Calculated properties

According to GAM, the Hᵢ⁰ defect in CaPt₄Ge₂ (P4₂/mnm, #136) (28-atom supercell) has a mean density of states in a window of roughly ±0.4 eV centred on EF of 0.405 states/eV per atom.

At the r2SCAN+rVV10 level, NbO-type MoN shows a mean density of states in a window of roughly ±0.4 eV centred on EF of 0.334 states/eV per atom.

At the r2SCAN+SOC level, the Cᵢ⁰ defect in Ta₈Mo (I4/mmm, #139) (27-atom supercell) (remark: doubtful) shows a mean density of states in a window of roughly ±0.4 eV centred on EF of 1.031 states/eV per atom.

At the DFT (LDA) level, Pd₆ZnIn₅ (C2/m, #12) shows a mean density of states in a window of roughly ±0.4 eV centred on EF of 0.347 states/eV per atom.

At the MS2 level, Sn₂PbSi₃C₄Ge₂ (P1, #1) shows a mean density of states in a window of roughly ±0.4 eV centred on EF of 0.184 states/eV per atom.

According to DFT-HSE06, the P_N defect (next to 3 Hf and 3 Mo) in HfZr₂MoN₄ (P3m1, #156) (1/16 substitution) has a mean density of states in a window of roughly ±0.4 eV centred on EF of 0.265 states/eV per atom.

According to DFT-HSE06, the Mn_Pt defect in Pt₃Al (Pm-3m, #221) (1/24 substitution) has a mean density of states in a window of roughly ±0.4 eV centred on EF of 0.414 states/eV per atom, a spin polarization near EF of 6.66 %, a M_tot per cell of 5.096 μB and a maximum local spin moment of 4.299 μB.

According to DFT (LDA), Co substituting for Ni (site 2 of 3) in Fe7PtNi6 (P4/mmm) (16.7% Co) has a mean density of states in a window of roughly ±0.4 eV centred on EF of 1.159 states/eV per atom, a spin polarization near EF of 0.99 %, a M_tot per cell of 19.9 μB and a maximum local spin moment of 2.405 μB.

At the DFT-HSE06 level, a neutral Sr vacancy in Sr2IrPt3Al4 (P-4m2) (30-atom cell) shows a mean density of states in a window of roughly ±0.4 eV centred on EF of 0.312 states/eV per atom.

According to DFT-HSE06, La₂Cu₄P₃ (I-4m2, #119) has a mean density of states in a window of roughly ±0.4 eV centred on EF of 0.334 states/eV per atom.

At the BEEF-vdW level, the Cu_Zn⁰ defect in Cu₂ZnGaTe₄ (I-42m, #121) (32-atom supercell) shows a mean density of states in a window of roughly ±0.4 eV centred on EF of 0.474 states/eV per atom.

According to TM, Pd₃S (Cmcm, #63) has a mean density of states in a window of roughly ±0.4 eV centred on EF of 0.554 states/eV per atom.